Computed values

formula	space group	system	measured	functional	remark	hole effective mass mh* harmonically averaged over directions [m_e]
GaB₂Sb₃	No. 9	-	-	GGA-PBEsol	-	0.167
trigonal Se	-	+2% [112̄0] uniaxial strain, lateral dimensions fixed	unstrained Se (trigonal, P3121): hole mass = 1.4 m_e (density-of-states)	r²SCAN+D3(BJ)	doubtful	0.394
beta-Li₃PO₄	No. 31	+0.8% axial strain in the [001] direction	-	GGA-PBEsol	-	3.255
NaBBr₄	No. 63	-	-	PBE+D3(BJ)	doubtful: it relaxed to a cell whose proportions differ from the given one's by over 8%	2.148